First-principles data

Task: estimate the scalar-relativistic r2SCAN result for the S + Ga system (two neutral atoms in free space) (lowest electronic state found, positive if the Ga end is positive).
Answer: μ at 1.8 Å separation 2.37 D and μ at 2 Å separation 3.00 D

Task: estimate the PBE0-D3(BJ) result for gaseous Ga(C5Me5).
Answer: electric dipole moment 0.83 D, HOMO energy level -6.04 eV, computed E_gap (HOMO-LUMO) 5.79 eV, zero-point vibrational energy 581.3 kJ/mol, standard absolute molar entropy, 298 K 468 J/(mol K) and ω of the strongest IR band (harmonic) 3037 cm^-1

Task: estimate the PBE0-D3(BJ) result for gaseous Ge(OEt)2.
Answer: electric dipole moment 1.47 D, HOMO energy level -7.41 eV, computed E_gap (HOMO-LUMO) 5.90 eV, zero-point vibrational energy 369.3 kJ/mol, standard absolute molar entropy, 298 K 414 J/(mol K) and ω of the strongest IR band (harmonic) 1095 cm^-1

Q: What does ωB97X-D3(BJ) give for gaseous AlH2(dmpd) (dmpd: 2,4-dimethylpentadienyl)?
A: The dipole moment μ is 3.09 D.

Task: estimate the PBE0-D3(BJ) result for gaseous NbCl4(OtBu).
Answer: electric dipole moment 5.22 D, HOMO energy level -8.33 eV, computed E_gap (HOMO-LUMO) 4.64 eV, zero-point vibrational energy 344.3 kJ/mol, standard absolute molar entropy, 298 K 518 J/(mol K) and ω of the strongest IR band (harmonic) 1041 cm^-1

Task: estimate the ωB97X-V result for gaseous RuH(OC6H5)(dmbd)(CO)2 (dmbd: 2,3-dimethylbutadiene).
Answer: dipole moment μ 3.71 D

Q: What does PBE0-D3(BJ) give for gaseous SiH3OH?
A: The dipole moment μ is 1.28 D, the HOMO energy level is -8.76 eV, the computed ΔE_HOMO-LUMO is 8.26 eV, the ZPE is 100.8 kJ/mol and the S⦵ at 298 K is 258 J/(mol K).

Task: estimate the ωB97M-V without VV10//ωB97X-D3(BJ) result for gaseous MoCl3(NCMe)2 (name: bis(acetonitrile)trichloromolybdenum).
Answer: μ 1.02 D

Q: What does PBE0-D3(BJ) give for gaseous MoO2HI?
A: The electric dipole moment is 1.96 D, the HOMO energy level is -8.60 eV, the computed E_gap (HOMO-LUMO) is 4.69 eV, the zero-point vibrational energy is 37.1 kJ/mol, the standard absolute molar entropy, 298 K is 335 J/(mol K) and the ω of the strongest IR band (harmonic) is 1032 cm^-1.

Q: What does ωB97M-V without VV10//ωB97X-D3(BJ) give for gaseous SnHMe2 (name: hydridodimethyltin)?
A: The μ is 0.69 D.

Q: What does scalar-relativistic r2SCAN give for the Se + Te system (two neutral atoms in free space) (lowest electronic state found, positive if the Te end is positive)?
A: The μ at 0.3 Å separation is -4.19 D, the μ at 0.35 Å separation is -0.15 D, the μ at 0.4 Å separation is 0.61 D, the μ at 0.45 Å separation is -2.58 D, the μ at 0.5 Å separation is -0.26 D and the μ at 0.6 Å separation is -0.67 D.

Task: estimate the PBE0-D3(BJ) result for gaseous [BH2(NMe2)]2.
Answer: electric dipole moment 0.51 D, HOMO energy level -7.52 eV, computed E_gap (HOMO-LUMO) 7.36 eV, zero-point vibrational energy 566.6 kJ/mol, standard absolute molar entropy, 298 K 380 J/(mol K) and ω of the strongest IR band (harmonic) 2546 cm^-1